Computed values

1. clean silicon (100) surface with p(2×2) ordering of buckled dimers, reaction PCl3 → PCl2* + Cl*, cell footprint 1.18 nm², gas pressure set to 10 Pa: transition-state theory on rev-vdW-DF2//r2SCAN+rVV10 (remark: this method missed its lab check on sticking probabilities; an upper limit; no saddle was found) base-10 logarithm of the per-site net rate in s⁻¹ at 150 °C, assuming no competing reactions 4.3, base-10 logarithm of the per-site net rate in s⁻¹ at 250 °C, assuming no competing reactions 4.3, base-10 logarithm of the per-site net rate in s⁻¹ at 350 °C, assuming no competing reactions 4.3, base-10 logarithm of the per-site net rate in s⁻¹ at 450 °C, assuming no competing reactions 4.2
2. single-silanol-terminated (101) surface of α-cristobalite SiO2 with a hydroxyl density of 4.9 nm⁻², etch step (*O)3SiF + H2O(g) + H2O(g) → (*O)2SiF(OH) + *OH + H2O(g) (H2O breaking the Si-O back bond, with a second H2O as the proton's relay), periodic slab with a lateral area of 1.63 nm²: HSE06-D3(BJ)//r2SCAN+rVV10 with a CCSD(T) cluster correction (remark: r2SCAN+rVV10 missed its lab check on barriers) activation barrier relative to the adsorbed reactants 1.60 eV, TS energy relative to isolated reactants 0.51 eV, reverse barrier from the adsorbed products 0.48 eV
3. gas-phase reaction HfI4 + Si(CH3)(OSiH3)3 → Hf(CH3)I3 + SiI(OSiH3)3, second reactant: a molecular model of a methyl; surface modeled: a low-k organosilicate: r2SCAN-D4//ωB97X-D3(BJ) (remark: not checked against measurements; another of the model's groups binds in the highest saddle, which may lie too low) activation enthalpy at 298 K relative to the separated reactants on the singlet surface 150.8 kJ/mol
4. gas-phase silylation Ir(acac)(CO)2 + SiHCl3 → Ir(SiCl3)(CO)2 + Hacac, Hacac: acetylacetone (enol), acac: acetylacetonate: transition-state theory with Eckart tunneling on PW6B95-D3(BJ)//ωB97X-D3(BJ) (remark: not checked against measurements) log10 k at 100 °C (high-pressure limit, k in cm³ molecule⁻¹ s⁻¹) -27.1, log10 k at 200 °C (high-pressure limit, k in cm³ molecule⁻¹ s⁻¹) -24.4, log10 k at 300 °C (high-pressure limit, k in cm³ molecule⁻¹ s⁻¹) -22.7, log10 k at 400 °C (high-pressure limit, k in cm³ molecule⁻¹ s⁻¹) -21.5
5. an isolated pair of neutral Cu and Mo atoms, lowest electronic state found, head-on collision, by centre-of-mass energy: scalar-relativistic ωB97M-V (remark: not checked against measurements) minimum internuclear distance at a collision energy of 1000 eV 0.605 Å, minimum internuclear distance at a collision energy of 3000 eV 0.4283 Å
6. bare W(110) surface, ordered monolayer of the phosphonic acid C8H19O3P (R-PO(OH)2 → RPO3* + H2, R = octyl), 3.54 molecules/nm², 1 per cell: rev-vdW-DF2 (remark: not checked against measurements) monolayer formation energy per molecule from the uncoated substrate and the vapor (negative values favorable) -3.89 eV, SAM formation energy per area vs the unfunctionalized surface and gas-phase precursor (favorable when negative) -13.8 eV/nm², surface work function prior to functionalisation 5.07 eV
7. β-Si3N4(0001) with 6.0 NH2 and 6.0 NH per nm², band of the antisymmetric Si-N stretch of NH bonded to two Si (one mode per cell) at the reacting site after the step N-H* + SiMe2(NMe2)2 → N-SiMe2(NMe2)* + HNMe2, 1.5 nm² cell: GGA-PBEsol (remark: not checked against measurements; the product may have lower forms) IIR per cell (E ⊥ surface) 100 km/mol
8. bare Ru(0001), reaction SiH2(NEt2)2 → C8H21N2Si* + H* (by C-H scission; SiH2(NEt2)2 = bis(diethylamino)silane) at a full inhibitor layer of (dimethylamino)trimethylsilane (bound by SiMe3(NMe2) → SiC5H14N* + ½ H2; 1.9 per nm²), 1.57 nm² cell, gas at 10 Pa: transition-state theory on optB88-vdW//r2SCAN+rVV10 (remark: not checked against measurements; an unconfirmed saddle; the inhibitors move aside, over an unknown barrier; with estimated vibrations) Arrhenius activation energy at 250 °C, relative to the adsorbed state 0.69 eV, decadic logarithm of the rate coefficient in s⁻¹ for reaction out of the adsorbed state at 250 °C 4.8, log10 of the backward rate constant (s⁻¹) at 250 °C 6.3, log10 of the reactive uptake coefficient at 250 °C -8.5
9. Ga2O3 in the amorphous phase, Ga atom (bonded to 5 O; 3.67 Å from the defect) at an O vacancy (charge 0; the missing O was bonded to 2 Ga; nearest metals Ga at 1.3 Å, Ga at 1.6 Å, Ga at 3.0 Å, Ga at 3.5 Å and Ga at 3.7 Å): LAK on r2SCAN geometries (remark: such values missed their lab check; a learned potential made the glass; includes a lasting rearrangement of the glass) C_Q (e²qQ/h) of ⁷¹Ga 18.5 MHz
10. a Si vacancy with added 3 H near the interface of SiO2 on Si(001) (model 3), 3.4 Å into the Si from interface 1: HSE (remark: one site in one model; shallow levels aren't counted) stable defect charge at EF − EV = 0, with EV that of Si 1 e, stable charge state with the Fermi level at the conduction band minimum of Si -1 e
11. Ru2 cluster adsorbed on monolayer MoS2, adsorbed without reacting with the surface: r2SCAN+rVV10 (remark: this method missed its lab check; a much lower form may have been missed; rests on an intact structure that is metastable against reacting with the surface) energy of the heaped or upright form less the flat-lying form 1.84 eV
12. 4H-SiC(0001), with one OH on each top Si atom, reaction O-H* + MoOCl4 → O-MoOCl3* + HCl, 0.98 nm² cell: HSE06-D3(BJ)//r2SCAN+rVV10 (remark: r2SCAN+rVV10 missed its lab check on barriers; a higher saddle may lie on the way; an electron probably moves on adsorption; its electronic state is in doubt; on the hexagonally stacked one of this polytype's two terraces) activation energy from the adsorbed state 1.18 eV